Simulation summary

We ran a collision-limit estimate on PBE0-D3(BJ) on the gas-phase reaction SeMe(NHMe) → SeMe + NHMe (remark: not checked against measurements) and found that its log10 k_∞ (s⁻¹), upper bound, 200 °C is -5.2, its log10 k_∞ (s⁻¹), upper bound, 300 °C is -1.1 and its log10 k_∞ (s⁻¹), upper bound, 400 °C is 1.8.

When the product complex of the gas-phase ligand exchange SiHCl3 + Al(N(CH3)2)3 → SiCl3N(CH3)2 + AlH(N(CH3)2)2 (in the singlet electronic state) is calculated with PBE0-D3(BJ)//ωB97X-D3(BJ) (remark: not checked against measurements), the 298 K enthalpy referenced to the isolated reactants is -56.9 kJ/mol.

We ran HSE06 on interstitial O in amorphous In-Zn oxide (In:Zn = 5:1) (mean over sites, Fermi level at the conduction band minimum, against ½O2) (remark: a learned potential made the glass; not checked against measurements, and a related check on crystals missed) and found that its formation energy in charge state 0 is 0.67 eV and its formation energy in charge state -2 is -0.17 eV.

When gaseous GeH3(iPr) is calculated with PBE0-D3(BJ), the r(Ge-H) between the central atom and the ligand is 1.533 Å, the r(Ge-C) between the central atom and the ligand is 1.962 Å, the IAO partial charge of the central Ge atom is 0.47 e and the q(Ge) of the central atom from Bader analysis is 1.40 e.

When an In atom (with a share of the trapped electrons; neighbours O at 2.15, 2.16, 2.19 and 2.20 Å; nearest metal Ga at 2.92 Å; 4.7 Å from the defect) at an O vacancy holding one H (charge -1; as H on metal; the missing O was bonded to 2 Ga and 1 Zn; nearest metals Ga at 1.9 Å, Zn at 2.5 Å, Ga at 2.9 Å, Ga at 3.1 Å and In at 3.6 Å) in amorphous form of InGaZnO₄ is calculated with LAK ΔSCF on r2SCAN geometries (remark: not checked against measurements; a learned potential made the glass; metals trap two of the electrons, and in HSE06 such forms are almost never as stable as charge +1; includes a lasting rearrangement of the glass; without the cell's charged background, about 0.2 eV higher per unit of positive charge), the In 3d core-level binding energy shift relative to the In average in the defect-free film is -0.18 eV.

We ran r2SCAN on an O vacancy in a stack of amorphous HfO2 between TaN(001) electrodes (5.7 Å from the electrode's outer plane at interface 2, in the amorphous HfO2, at a site bonded to 4 Hf, 8.0×10¹³ per cm²) (remark: one site in one model; not checked against measurements) and found that its E^f at E_F of the metal electrode, vs. O₂ molecules is 6.44 eV, its O scavenging energy with the electrode interior taking up this site's O interstitially (negative = energy gain) is 5.42 eV, its ΔE_scav for O from this site into a N vacancy already present in the electrode (< 0 favourable) is 4.53 eV and its segregation energy of this site's O to the nearer interface (negative = segregation favored) is 2.23 eV.

We ran r2SCAN-D4//ωB97X-D3(BJ) on the gas-phase ion-pair dissociation e⁻ + SbOCl₃ → SbOCl₂⁺ (rearranged) + Cl⁻ + e⁻ (remark: not checked against measurements) and found that its thermochemical threshold E_th(0 K) is 8.46 eV.

We ran optB88-vdW//rev-vdW-DF2 on CH₂CHCH₂ adsorbed on Ni/Si-terminated NiSi(111) (cell cross-section 1.16 nm^2) (remark: not checked against measurements; the surface itself rearranges) and found that its mean formation energy per adsorbate at 6.0 per nm², against CH₄(g) and H₂(g) is 2.65 eV and its mean formation energy per adsorbate at 6.9 per nm², against CH₄(g) and H₂(g) is 2.88 eV.

We ran transition-state theory on HSE06-D3(BJ)//r2SCAN+rVV10 on the etch step (*O)3SiCl + HCl(g) + H2O(g) → (*O)2SiCl2 + *OH + H2O(g) (HCl breaking the Si-O back bond, with H2O as the proton's relay) on SiO₂ (amorphous, OH surface density 4.1/nm²) (Si center with bond distances of 1.60, 1.62 and 1.64 Å to O and 2.04 Å to Cl before reaction, 1.64 Å bond cleaved, 1.45 nm² simulation cell) (remark: r2SCAN+rVV10 missed its lab check on barriers; one patch of a glass that a learned potential made; one site of one small amorphous model; the reference surface relaxed to a lower form; the surface is metastable, as it has a lower form) and found that its common logarithm of the rate coefficient in s⁻¹ for crossing the barrier from the adsorbed state at 25 °C is -8.4, its common logarithm of the rate coefficient in s⁻¹ for crossing the barrier from the adsorbed state at 250 °C is 0.1 and its common logarithm of the rate coefficient in s⁻¹ for crossing the barrier from the adsorbed state at 600 °C is 4.6.

When the initial uptake of MoCl5 after the inhibitor (dimethylamino)trimethylsilane (100 Pa; a full layer wherever it stays) on bare Mo(110) versus dried amorphous SiO2, with strained, exposed Si and 1.4 free OH per nm² (precursor at 10 Pa) is calculated with transition-state theory on rev-vdW-DF2//r2SCAN+rVV10 (no better than guessing on published processes) (remark: this method missed its lab check on sticking probabilities; first steps on ideal surfaces, not a film's selectivity; one patch of a glass that a learned potential made; the limits are for a further step that takes 1 s or no time; the slab has a lower form; this approach missed its lab check on selectivity; uptake on Mo(110) may be too high), the lower limit of log10 of the uptake rate on Mo(110) over that on dried SiO2 (400 °C) is 7.5, the lower limit of log10 of the uptake rate on Mo(110) over that on dried SiO2 (550 °C) is 7.0, the upper limit of log10 of the uptake rate on Mo(110) over that on dried SiO2 (400 °C) is 10.5 and the upper limit of log10 of the uptake rate on Mo(110) over that on dried SiO2 (550 °C) is 11.7.

When SiBr₂(a) → SiBr(a) + Br(a) on the Mo(111) facet is calculated with RPBE//rev-vdW-DF2 (remark: a reactant or product has no intact minimum; further bonds break past the saddle), the activation barrier relative to the adsorbed reactant is 0.06 eV and the transition-state energy relative to the gas-phase reactant is -2.79 eV.

We ran scalar-relativistic r2SCAN on an isolated system of one neutral lithium atom and one neutral ruthenium atom (unrestricted formalism, lowest electronic state obtained) (remark: spin-contaminated, so the true ground state's may differ) and found that its net unpaired electron count at an internuclear distance of 1.4 Å is 1.

When adsorbed SiCl₄ on Ge(111):Cl with every surface Ge site bearing one Cl (adsorbed without dissociation, 0.80/nm²) is calculated with r2SCAN+rVV10, the net charge of the adsorbed species by Bader partitioning is 0.01 e and the E_vac(after adsorption) − E_vac(before adsorption) is 0.00 eV.

When the gas-phase reaction Nb(SiMe3)F4 → NbF4 + SiMe3 is calculated with PBE0-D3(BJ), the R(Nb-Si_LG) in the reactant, LG = leaving group is 2.654 Å, the total Mayer-Wiberg bond order to the leaving ligand is 0.82, the reciprocal of the compliance constant of the bond that breaks is 124 N/m, the atoms-in-molecules (AIM) charge on the leaving ligand in the reactant is 0.19 e and the electronic dissociation energy to frozen fragments is 228 kJ/mol.

We ran HSE06 on r2SCAN geometries on an O atom (bonded to 3 In and 1 Ga; 3.54 Å from the defect) at interstitial H (charge -1; as a hydroxyl; nearest metals In at 2.5 Å, In at 2.7 Å, Zn at 2.8 Å, Zn at 2.8 Å and In at 2.9 Å) in amorphous phase of In-Ga-Zn-O with 2:1:1 cation stoichiometry (remark: such values missed their lab check; a learned potential made the glass; the structure isn't a minimum in HSE06; metals trap two of the electrons, and in HSE06 such forms are almost never as stable as charge +1; includes a lasting rearrangement of the glass) and found that its ¹⁷O quadrupolar coupling constant C_Q is 3.09 MHz.

We ran PBEsol ΔSCF on HSE06 geometries on a Ga atom (bonded to 3 O at 1.88 to 1.94 Å and 1 N at 1.90 Å; bonded to the added N; at the interface) at an O vacancy with 2 N in place of 2 O beside it (charge 0; 1.1 Å into the amorphous InGaZn4O7 from the interface) in a stack of amorphous InGaZn₄O₇ with an amorphous HfO₂ overlayer (remark: atoms' shifts narrowly missed their lab check; one small model of the interface; includes a wider rearrangement of the stack) and found that its Ga 2p CLS vs. mean BE inside defect-free a-InGaZn₄O₇ is -0.52 eV, its initial-state term of the Ga 2p XPS chemical shift, measured from the mean peak position within the amorphous InGaZn₄O₇ layer of the model without the defect is -0.26 eV and its final-state shift ΔE_FS(Ga 2p) vs. the mean line inside a-InGaZn₄O₇ without the defect is -0.26 eV.